| compound | symmetry | functional | result |
|---|---|---|---|
| Al₇Cu₂Sr₃ | R3̄m | DFT-r2SCAN | CIELAB lightness L* 82; CIELAB a* -1; CIELAB b* 3; chroma (C*ab) 3 |
| C₆H₁₁N₂O₄P | P1̄ | r2SCAN+rVV10 shifted to the HSE06 gap | refractive index at 589 nm in a direction 28° from the a axis 1.54; refractive index n at 41° from [010] (λ = 589 nm) 1.75; principal refractive index at 589 nm (axis inclined 45° to c) 1.82 |
| C₁₀H₁₄LiN₅O₃ | P1̄ | r2SCAN + SOC | band gap Eg including spin-orbit coupling (r2SCAN) 3.80 eV |
| CH2ClF | P21 | r2SCAN+rVV10 | a-axis hole effective mass 1.4 m_0; effective hole mass parallel to b 15 m_0 |
| Co₉YSi₂ | I4₁/amd | DFT-r2SCAN | ρλ figure of merit along the worst transport axis 23.3 ×10⁻¹⁶ Ω m²; current spin polarization 70 % |
| Sn₂Ir₂Sr | P4/nmm | DFT-r2SCAN | N(EF) including spin-orbit coupling 0.47 per eV per atom |
| BaCuPO₄F | P2₁2₁2₁ | r2SCAN shifted to the HSE06 gap | index of refraction along a at a wavelength of 589 nm 1.67; index of refraction for b-polarized light (589 nm) 1.72; refractive index along the c axis at 589 nm 1.74 |
| MgMn2F6 | R-3 | r2SCAN+U | distance between the nearest magnesium and fluorine atoms 1.98 angstrom; distance between the nearest manganese and fluorine atoms 2.05 angstrom |